InTiZnGa in Pmmm | HSE | transverse sound velocity vt of the polycrystalline aggregate: 2.880 km/s | Debye temperature from elastic constants: 371.4 K
BaPdAlIn in R3m | GGA-PBEsol (remark: without LO-TO splitting) | highest Γ-point phonon frequency: 270 cm⁻¹
Pt2Cu3Al3 in P-62m | SevenNet-l3i5 (machine-learned potential) (remark: without LO-TO splitting) | highest Γ-point phonon frequency: 349 cm⁻¹
PtNi2Ga in I-4m2 | GGA-PBEsol | electronic density of states near the Fermi level (within about 0.2 eV): 1.254 states/eV per atom | ⟨vF⟩: 2.186 10⁵ m/s | degree of spin polarisation around EF: -10.53 % | Voigt–Reuss–Hill shear modulus: 67.20 GPa | Young's modulus E in the Hill approximation: 182.9 GPa | elastic tensor component C11: 274.9 GPa
YFI2 in P63/mmc | DD-RSH-CAM | calculated lowest direct band-gap energy E_dir: 4.471 eV
TiVMoIr in F-43m | rMS-RPBEl | volume: 14.4 Å³/atom
CaPdAlSi2 in I-4m2 | HSE12s | lowest optical phonon frequency at Γ (imaginary shown as negative): 90.16 cm⁻¹
NaCl-type SrO, -1.6% [111] uniaxial strain | HSE | calculated band-gap energy: 4.76 eV; vs measured: unstrained SrO (Fm-3m): band gap = 5.8 eV
Ti4Fe in I4/m | r²SCAN (remark: without LO-TO splitting) | highest Γ-point phonon frequency: 283 cm⁻¹
ceria (CeO2) in Fm-3m, -1.5% biaxial strain in the (110) plane | revTPSS | strain energy Es: 6.008 meV atom⁻¹ | avg. in-plane stress (+ = tension): -4.526 GPa
Mg3Zn2O5 in R-3m, at 6 GPa | r²SCAN | calculated band-gap energy: 3.87 eV
SrCO3 in R3m, +2% [1-100] uniaxial strain, lateral dimensions fixed | MACE-MPA-0 (machine-learned potential) | strain energy Es: 2.111 meV atom⁻¹ | uniaxial tensile stress (negative in compression): 2.407 GPa